Simulation summary

We ran HSE06 on r2SCAN geometries on an In atom (neighbours O at 2.11, 2.19, 2.19, 2.26, 2.29 and 2.35 Å; nearest metal Ga at 3.12 Å; 4.2 Å from the defect) at an O vacancy with one H 3.7 Å away (charge 0; as H on metal; the missing O was bonded to 1 In and 2 Ga; the metals nearest to the vacant site are In at 1.7 Å, Ga at 1.8 Å, In at 2.7 Å, Ga at 2.8 Å and Ga at 3.2 Å) in a-InGaZnO (In:Ga:Zn = 1:2:1) (remark: not checked against measurements; a learned potential made the glass; it may ionize in a larger cell; this method's Ga and In couplings were 30 to 70% too small in two measured radicals; the isotropic part lacks core polarization; this form is never the stable one in HSE06) and found that its isotropic ¹¹⁵In HFCC is 136 MHz, its smallest-magnitude principal value of the ¹¹⁵In hyperfine tensor is 133 MHz, its ¹¹⁵In HFCC (intermediate-magnitude principal component) is 134 MHz and its ¹¹⁵In hyperfine coupling tensor principal component (largest in magnitude) is 142 MHz.